Calculated properties

* BaCuSn (P6₃/mmc, No. 194): MACE-MPA-0 (machine-learned potential) volume 30.5 Å³/atom